Relaxed structures from a DFT study of interstitial Ni at the P core of the Lomer edge dislocation in GaP (F-43m)

They can include metastable forms and reference structures, such as a clean host or a free molecule. Learned potentials proposed many of the starting structures, and made any amorphous part.

The defect in the dipole's cell (Ga280NiP280, charge +2), relaxed in r2SCAN:
561
Lattice="19.1433 -19.3605 -1.9294 19.1434 19.3605 1.9258 0 0 15.4207" pbc="T T T"
Ga 19.188 -17.29 0
P 21.199 -15.911 -0.004
P 17.4 -15.836 0.005
Ga 19.663 -11.766 -0.004
Ga 23.498 -11.808 -0.005
Ga 15.913 -11.671 -0.004
Ga 12.149 -11.509 -0.003
P 25.493 -10.46 -0.004
P 21.598 -10.389 -0.005
P 10.209 -10.254 -0.001
P 14.078 -10.26 -0.005
P 17.82 -10.333 -0.006
Ga 8.284 -6.422 0.002
Ga 12.123 -6.42 -0.005
Ga 15.875 -6.307 -0.008
Ga 19.59 -6.229 -0.005
Ga 23.431 -6.22 -0.004
Ga 27.307 -6.153 -0.003
Ga 31.355 -6.173 -0.002
P 10.205 -5.172 -0.001
P 6.461 -5.021 0.005
P 13.95 -5.019 -0.007
P 17.657 -4.84 -0.004
P 21.456 -4.828 -0.003
P 25.316 -4.764 -0.003
P 29.341 -4.779 -0.002
P 33.376 -4.794 -0.003
Ni 30.399 -2.815 0
Ga 8.986 -1.203 0.002
Ga 11.419 -1.204 -0.003
Ga 5.328 -0.786 0
Ga 15.094 -0.789 -0.003
Ga 1.493 -0.706 -0.001
Ga 18.942 -0.711 -0.001
Ga 22.817 -0.664 -0.002
Ga 35.928 -0.653 -0.005
Ga 26.763 -0.573 -0.002
Ga 32.133 -0.434 -0.004
P 31.665 -1.891 1.781
P 18.794 -18.638 1.923
Ga 17.599 -14.492 1.934
Ga 21.405 -14.547 1.925
P 23.414 -13.203 1.924
P 19.553 -13.128 1.927
P 15.839 -12.991 1.926
Ga 10.207 -8.968 1.927
Ga 14.073 -8.971 1.923
Ga 17.826 -8.996 1.922
Ga 21.6 -9.003 1.924
Ga 25.48 -9.035 1.928
P 8.272 -7.707 1.93
P 12.143 -7.706 1.924
P 15.944 -7.62 1.921
P 19.69 -7.593 1.924
P 23.526 -7.617 1.926
P 27.406 -7.573 1.93
Ga 10.196 -3.9 1.927
Ga 6.561 -3.714 1.934
Ga 13.843 -3.71 1.919
Ga 17.464 -3.486 1.924
Ga 21.262 -3.456 1.925
Ga 25.15 -3.377 1.933
Ga 33.537 -3.358 1.895
Ga 29.108 -3.289 1.922
P 8.454 -2.439 1.928
P 11.947 -2.443 1.928
P 4.916 -2.122 1.927
P 15.498 -2.124 1.926
P 19.272 -2.06 1.927
P 23.104 -2.026 1.928
P 35.603 -2.021 1.916
P 27.044 -1.92 1.94
Ga 7.87 1.833 1.927
Ga 12.543 1.826 1.929
Ga 3.899 2.02 1.927
Ga 16.523 2.014 1.929
Ga 20.385 2.062 1.928
Ga 24.171 2.123 1.927
Ga 34.576 2.163 1.946
Ga 27.71 2.565 1.914
Ga 31.009 2.582 1.922
P 10.21 2.983 1.928
P 6.003 3.33 1.925
P 14.416 3.322 1.931
P 18.37 3.441 1.93
P 22.191 3.495 1.929
P 25.766 3.765 1.923
P 32.954 3.779 1.927
P 29.352 4.122 1.925
Ga 8.271 7.416 1.926
Ga 12.147 7.416 1.928
Ga 16.062 7.548 1.93
Ga 19.899 7.586 1.93
Ga 23.648 7.686 1.929
Ga 27.413 7.85 1.926
P 10.208 8.88 1.927
P 14.069 8.897 1.928
P 17.964 8.965 1.93
P 21.74 9.023 1.93
P 25.482 9.098 1.929
Ga 23.679 13.05 1.932
Ga 16.124 13.134 1.927
Ga 19.966 13.132 1.929
P 18.101 14.53 1.927
P 21.901 14.52 1.928
P 17.365 -15.866 3.849
Ga 15.876 -6.305 3.847
Ga 31.33 -6.115 3.834
P 13.951 -5.018 3.849
P 33.352 -4.755 3.834
Ga 35.877 -0.663 3.847
Ga 31.902 -0.604 3.796
P 34.049 0.788 3.835
P 28.226 1.288 3.845
P 30.469 1.281 3.839
Ga 19.171 -17.297 3.852
P 21.186 -15.916 3.85
Ga 19.662 -11.767 3.854
Ga 23.497 -11.808 3.852
Ga 15.911 -11.671 3.853
Ga 12.147 -11.51 3.854
P 25.492 -10.462 3.855
P 21.597 -10.389 3.853
P 10.208 -10.254 3.855
P 14.077 -10.26 3.851
P 17.819 -10.333 3.851
Ga 8.282 -6.421 3.857
Ga 12.123 -6.419 3.85
Ga 19.595 -6.226 3.851
Ga 23.443 -6.215 3.854
Ga 27.366 -6.13 3.854
P 10.204 -5.172 3.855
P 6.457 -5.021 3.86
P 17.66 -4.839 3.851
P 21.464 -4.828 3.852
P 25.339 -4.774 3.854
P 29.333 -4.651 3.851
Ga 8.982 -1.202 3.858
Ga 11.417 -1.203 3.854
Ga 5.317 -0.786 3.856
Ga 15.094 -0.789 3.854
Ga 1.47 -0.709 3.854
Ga 18.943 -0.712 3.856
Ga 22.818 -0.666 3.859
Ga 26.751 -0.564 3.872
P 7.425 0.51 3.853
P 12.988 0.502 3.858
P 3.52 0.674 3.852
P 16.895 0.669 3.857
P 20.763 0.719 3.857
P 24.639 0.794 3.859
Ga 10.209 4.455 3.856
Ga 6.161 4.715 3.853
Ga 14.255 4.71 3.858
Ga 18.157 4.807 3.858
Ga 21.973 4.853 3.857
Ga 25.663 5.087 3.851
Ga 33.045 5.094 3.854
Ga 29.352 5.364 3.853
P 8.252 5.97 3.855
P 12.166 5.969 3.856
P 16.148 6.151 3.859
P 20.015 6.22 3.858
P 23.726 6.363 3.855
P 27.419 6.572 3.855
P 31.284 6.573 3.852
Ga 10.208 10.324 3.854
Ga 14.083 10.323 3.861
Ga 17.959 10.353 3.86
Ga 21.731 10.361 3.859
Ga 25.484 10.387 3.857
P 16.035 11.738 3.859
P 23.613 11.737 3.859
P 12.152 11.777 3.862
P 19.868 11.765 3.857
Ga 18.297 15.909 3.851
Ga 22.094 15.876 3.855
P 20.29 17.304 3.85
P 18.784 -18.643 5.779
Ga 21.399 -14.55 5.778
Ga 17.584 -14.51 5.777
P 23.41 -13.205 5.778
P 19.542 -13.138 5.777
P 15.833 -12.998 5.778
Ga 10.206 -8.966 5.781
Ga 14.073 -8.969 5.777
Ga 17.827 -8.994 5.776
Ga 21.603 -9 5.778
Ga 25.485 -9.026 5.78
Ga 29.353 -9.026 5.778
P 8.27 -7.706 5.785
P 12.142 -7.705 5.779
P 15.945 -7.619 5.776
P 19.692 -7.591 5.778
P 23.53 -7.615 5.781
P 27.414 -7.564 5.781
Ga 10.195 -3.899 5.782
Ga 6.556 -3.713 5.789
Ga 13.845 -3.709 5.775
Ga 17.472 -3.485 5.779
Ga 21.286 -3.454 5.78
Ga 25.217 -3.374 5.781
Ga 33.476 -3.373 5.772
Ga 29.348 -3.218 5.78
P 8.45 -2.439 5.784
P 11.948 -2.443 5.783
P 4.906 -2.124 5.782
P 15.503 -2.125 5.781
P 19.285 -2.062 5.781
P 23.139 -2.031 5.782
P 35.555 -2.028 5.774
P 27.143 -1.927 5.783
P 31.545 -1.93 5.76
Ga 7.865 1.831 5.782
Ga 12.543 1.826 5.784
Ga 3.888 2.018 5.781
Ga 16.522 2.014 5.784
Ga 20.384 2.062 5.785
Ga 24.168 2.124 5.786
Ga 34.527 2.111 5.77
Ga 27.701 2.569 5.776
Ga 31.002 2.557 5.773
P 10.207 2.983 5.783
P 5.997 3.328 5.78
P 14.416 3.322 5.787
P 18.369 3.441 5.786
P 22.188 3.497 5.785
P 25.759 3.769 5.781
P 32.942 3.764 5.775
P 29.355 4.111 5.776
Ga 8.272 7.417 5.783
Ga 12.145 7.417 5.784
Ga 16.061 7.548 5.788
Ga 19.898 7.586 5.787
Ga 23.649 7.685 5.784
Ga 27.413 7.849 5.783
P 10.208 8.883 5.784
P 14.068 8.897 5.789
P 17.964 8.965 5.788
P 21.74 9.022 5.786
P 25.482 9.098 5.785
Ga 19.958 13.135 5.784
Ga 23.675 13.051 5.787
Ga 16.104 13.155 5.778
P 18.09 14.535 5.779
P 21.895 14.521 5.782
Ga 19.171 -17.298 7.705
P 17.365 -15.866 7.706
P 21.186 -15.916 7.704
Ga 19.662 -11.767 7.699
Ga 23.499 -11.807 7.704
Ga 15.911 -11.671 7.702
Ga 12.147 -11.51 7.705
P 25.494 -10.458 7.706
P 21.597 -10.389 7.703
P 10.208 -10.255 7.708
P 14.077 -10.26 7.703
P 17.819 -10.334 7.702
Ga 8.281 -6.42 7.712
Ga 12.123 -6.418 7.706
Ga 15.878 -6.305 7.702
Ga 19.599 -6.225 7.705
Ga 23.451 -6.211 7.707
Ga 27.378 -6.124 7.707
Ga 31.322 -6.119 7.708
P 10.204 -5.171 7.71
P 6.456 -5.02 7.715
P 13.952 -5.018 7.704
P 17.663 -4.839 7.706
P 21.469 -4.827 7.707
P 25.352 -4.771 7.707
P 33.345 -4.765 7.707
P 29.347 -4.653 7.708
Ga 8.982 -1.201 7.712
Ga 11.416 -1.202 7.708
Ga 5.313 -0.787 7.711
Ga 15.095 -0.79 7.708
Ga 1.462 -0.711 7.709
Ga 18.948 -0.713 7.709
Ga 22.829 -0.669 7.709
Ga 35.866 -0.671 7.706
Ga 26.777 -0.575 7.708
Ga 31.918 -0.584 7.707
P 7.421 0.508 7.708
P 12.989 0.501 7.713
P 3.514 0.671 7.707
P 16.897 0.668 7.712
P 20.769 0.716 7.71
P 24.652 0.788 7.71
P 34.042 0.785 7.705
P 28.228 1.293 7.707
P 30.468 1.286 7.707
Ga 10.208 4.455 7.71
Ga 6.158 4.715 7.708
Ga 14.253 4.711 7.713
Ga 18.156 4.808 7.714
Ga 21.971 4.855 7.712
Ga 25.662 5.088 7.709
Ga 33.042 5.082 7.705
Ga 29.355 5.353 7.707
P 8.251 5.97 7.71
P 12.164 5.97 7.712
P 16.146 6.152 7.716
P 20.013 6.221 7.714
P 23.724 6.364 7.712
P 27.424 6.566 7.709
P 31.284 6.567 7.705
Ga 14.07 10.343 7.708
Ga 17.952 10.361 7.712
Ga 21.727 10.362 7.714
Ga 25.481 10.389 7.712
P 23.61 11.738 7.714
P 12.139 11.811 7.703
P 16.025 11.752 7.709
P 19.864 11.767 7.712
Ga 18.266 15.91 7.707
Ga 22.079 15.877 7.71
P 20.268 17.301 7.707
P 18.794 -18.639 9.634
Ga 17.599 -14.493 9.621
Ga 21.405 -14.548 9.629
P 23.414 -13.204 9.63
P 19.553 -13.128 9.626
P 15.839 -12.991 9.629
Ga 10.207 -8.967 9.635
Ga 14.073 -8.971 9.631
Ga 17.827 -8.996 9.629
Ga 21.602 -9.002 9.63
Ga 25.485 -9.027 9.633
Ga 29.353 -9.026 9.637
P 8.271 -7.707 9.639
P 12.143 -7.706 9.633
P 15.945 -7.62 9.63
P 19.692 -7.592 9.632
P 23.529 -7.616 9.632
P 27.414 -7.564 9.633
Ga 10.195 -3.899 9.637
Ga 6.556 -3.713 9.644
Ga 13.845 -3.709 9.629
Ga 17.472 -3.485 9.634
Ga 21.286 -3.454 9.635
Ga 25.217 -3.374 9.634
Ga 33.476 -3.373 9.642
Ga 29.348 -3.218 9.636
P 8.45 -2.439 9.638
P 11.948 -2.443 9.637
P 4.907 -2.124 9.638
P 15.503 -2.126 9.636
P 19.285 -2.062 9.636
P 23.139 -2.031 9.635
P 35.555 -2.028 9.638
P 27.143 -1.927 9.633
Ga 7.865 1.831 9.636
Ga 12.542 1.826 9.638
Ga 3.888 2.017 9.635
Ga 16.522 2.013 9.638
Ga 20.384 2.061 9.636
Ga 24.168 2.123 9.634
Ga 34.526 2.11 9.639
Ga 27.701 2.569 9.64
Ga 31.002 2.557 9.64
P 10.207 2.982 9.637
P 5.996 3.328 9.634
P 14.415 3.321 9.64
P 18.37 3.44 9.64
P 22.189 3.496 9.638
P 25.759 3.769 9.638
P 32.942 3.764 9.635
P 29.355 4.111 9.638
Ga 8.274 7.421 9.636
Ga 12.144 7.422 9.638
Ga 16.056 7.556 9.64
Ga 19.895 7.589 9.641
Ga 23.647 7.686 9.64
Ga 27.412 7.849 9.634
P 10.209 8.889 9.637
P 14.062 8.91 9.638
P 17.96 8.97 9.64
P 21.739 9.023 9.641
P 25.482 9.098 9.638
Ga 19.954 13.137 9.639
Ga 23.673 13.052 9.642
Ga 16.102 13.155 9.638
P 18.085 14.536 9.637
P 21.892 14.521 9.638
P 31.545 -1.93 9.653
Ga 26.751 -0.564 11.544
Ga 19.188 -17.29 11.557
P 21.199 -15.911 11.558
P 17.4 -15.836 11.55
Ga 19.663 -11.766 11.557
Ga 23.498 -11.808 11.558
Ga 15.913 -11.671 11.557
Ga 12.149 -11.509 11.561
P 25.493 -10.462 11.558
P 21.598 -10.389 11.558
P 10.209 -10.254 11.563
P 14.078 -10.26 11.559
P 17.82 -10.333 11.557
Ga 8.283 -6.421 11.567
Ga 12.123 -6.42 11.56
Ga 15.877 -6.306 11.556
Ga 19.595 -6.227 11.56
Ga 23.443 -6.216 11.559
Ga 27.366 -6.13 11.56
Ga 31.33 -6.115 11.581
P 10.205 -5.172 11.564
P 6.458 -5.021 11.57
P 13.951 -5.019 11.558
P 17.66 -4.84 11.561
P 21.464 -4.828 11.562
P 25.339 -4.774 11.561
P 33.352 -4.756 11.581
P 29.333 -4.651 11.565
Ga 8.983 -1.201 11.567
Ga 11.417 -1.203 11.562
Ga 5.317 -0.787 11.565
Ga 15.094 -0.79 11.562
Ga 1.47 -0.709 11.564
Ga 18.943 -0.712 11.563
Ga 22.818 -0.666 11.559
Ga 35.877 -0.663 11.565
Ga 31.902 -0.605 11.617
P 7.425 0.51 11.563
P 12.989 0.501 11.567
P 3.52 0.673 11.563
P 16.895 0.669 11.566
P 20.764 0.718 11.564
P 24.64 0.793 11.56
P 34.049 0.788 11.575
P 28.226 1.288 11.57
P 30.469 1.28 11.575
Ga 10.209 4.456 11.563
Ga 6.161 4.716 11.56
Ga 14.254 4.711 11.566
Ga 18.157 4.808 11.566
Ga 21.973 4.853 11.566
Ga 25.663 5.086 11.567
Ga 33.045 5.094 11.556
Ga 29.352 5.364 11.561
P 8.253 5.971 11.562
P 12.165 5.97 11.564
P 16.147 6.152 11.565
P 20.014 6.22 11.567
P 23.725 6.363 11.567
P 27.419 6.571 11.562
P 31.284 6.573 11.559
Ga 14.07 10.342 11.568
Ga 17.952 10.361 11.568
Ga 21.727 10.363 11.568
Ga 25.482 10.388 11.566
P 23.611 11.737 11.568
P 12.139 11.811 11.572
P 16.025 11.752 11.568
P 19.864 11.768 11.566
Ga 18.266 15.91 11.566
Ga 22.08 15.877 11.566
P 20.268 17.301 11.564
P 18.827 -18.629 13.489
Ga 17.6 -14.491 13.488
Ga 21.407 -14.547 13.487
P 23.416 -13.202 13.487
P 19.555 -13.128 13.487
P 15.841 -12.989 13.488
Ga 10.207 -8.967 13.491
Ga 14.074 -8.971 13.487
Ga 17.826 -8.997 13.486
Ga 21.6 -9.003 13.487
Ga 25.48 -9.035 13.485
P 8.272 -7.707 13.494
P 12.143 -7.706 13.489
P 15.945 -7.62 13.486
P 19.69 -7.593 13.487
P 23.527 -7.618 13.487
P 27.406 -7.574 13.484
Ga 10.196 -3.901 13.492
Ga 6.562 -3.714 13.499
Ga 13.844 -3.71 13.484
Ga 17.464 -3.486 13.489
Ga 21.263 -3.457 13.49
Ga 25.15 -3.377 13.482
Ga 33.536 -3.359 13.519
Ga 29.111 -3.288 13.495
P 8.454 -2.439 13.493
P 11.948 -2.444 13.492
P 4.917 -2.123 13.493
P 15.498 -2.125 13.491
P 19.272 -2.061 13.491
P 23.104 -2.026 13.49
P 35.603 -2.021 13.496
P 27.045 -1.92 13.476
Ga 7.871 1.833 13.49
Ga 12.543 1.826 13.493
Ga 3.899 2.02 13.489
Ga 16.523 2.014 13.493
Ga 20.385 2.062 13.492
Ga 24.172 2.123 13.493
Ga 34.576 2.163 13.463
Ga 27.711 2.564 13.501
Ga 31.009 2.582 13.491
P 10.21 2.984 13.492
P 6.003 3.33 13.488
P 14.416 3.322 13.495
P 18.37 3.442 13.494
P 22.191 3.495 13.493
P 25.766 3.765 13.495
P 32.954 3.779 13.484
P 29.352 4.122 13.489
Ga 8.273 7.417 13.49
Ga 12.146 7.417 13.492
Ga 16.062 7.548 13.492
Ga 19.899 7.586 13.494
Ga 23.648 7.686 13.494
Ga 27.413 7.85 13.491
P 10.208 8.883 13.491
P 14.068 8.897 13.488
P 17.964 8.965 13.492
P 21.74 9.023 13.495
P 25.482 9.098 13.493
Ga 19.958 13.135 13.494
Ga 23.675 13.051 13.496
Ga 16.105 13.155 13.498
P 18.09 14.535 13.495
P 21.895 14.52 13.493
P 31.664 -1.892 13.632
P 7.432 0.511 15.418
P 12.989 0.502 15.423
P 3.535 0.677 15.418
P 16.894 0.67 15.422
P 20.762 0.719 15.421
P 24.646 0.789 15.42
P 34.18 0.885 15.415
P 28.259 1.269 15.418
P 30.509 1.306 15.417
Ga 10.21 4.455 15.42
Ga 6.162 4.716 15.417
Ga 14.255 4.71 15.422
Ga 18.157 4.807 15.422
Ga 21.973 4.853 15.422
Ga 25.662 5.089 15.419
Ga 33.05 5.094 15.415
Ga 29.355 5.365 15.417
P 8.253 5.97 15.418
P 12.166 5.969 15.42
P 16.148 6.151 15.422
P 20.015 6.22 15.423
P 23.725 6.364 15.421
P 27.421 6.572 15.419
P 31.287 6.572 15.416
Ga 10.208 10.324 15.421
Ga 14.083 10.323 15.415
Ga 17.959 10.353 15.42
Ga 21.731 10.361 15.423
Ga 25.484 10.388 15.421
P 16.035 11.738 15.417
P 23.613 11.737 15.423
P 12.152 11.777 15.413
P 19.868 11.765 15.421
Ga 18.297 15.909 15.423
Ga 22.094 15.876 15.421
P 20.29 17.303 15.42
